DFT results

Cu2GeSSe2 (Imm2)
functional: BLYP
computed bandgap energy: 0.0 eV

YScAl2O6 (Pmn2_1)
functional: HSE06
computed bandgap energy: 6.7 eV

AlIn5Sb6 (P31m)
functional: r2SCAN
computed bandgap energy: 0.3 eV

CaZn2AlSi, (100) slab, ~12 Å thick ({100} of the parent tetragonal lattice), outermost Ca replaced by Li
functional: HSEsol+SOC
computed bandgap energy: 0.0 eV

Ti5WCo4 (P4/mmm), (110)-oriented surface, 4.3-Å-thick slab
functional: HISS
computed bandgap energy: 0.0 eV

LaNi3Zn2, (110) slab, ≈12-Å-thick layer with the outermost Ni substituted by Pt, indices in the ordered crystal's lattice basis
functional: HSE12
computed bandgap energy: 0.0 eV

BaSrTe2 (P4/mmm), (110)-oriented surface, 6.8-Å-thick slab
functional: GLLB-SC
computed bandgap energy: 3.8 eV

Ca2Pd2Bi (C2/c), (010) surface, 5.6 Å film
functional: vdW-DF
computed bandgap energy: 0.0 eV

Pd5Sn (R32), (10-10) surface, 8.3 Å film
functional: HSE12s
computed bandgap energy: 0.0 eV

CaSe (P63/mmc)
functional: HSE06
computed bandgap energy: 3.4 eV
experiment: CaSe (NaCl type, Fm-3m): band gap 3.85 eV (single crystal, 2 K, indirect, X conduction band to Γ valence band)

Au2Sn3 (R-3c)
functional: HSE06
computed bandgap energy: 0.0 eV

Zn3Al3As2PS3 (Cm)
functional: HSE06
computed bandgap energy: 2.5 eV